DFT results

monoclinic WCo$_{4}$Rh$_{4}$ in Cm, -1% biaxial strain in the (100) plane / DFT (PBEsol) / volume 12.2 Å³/atom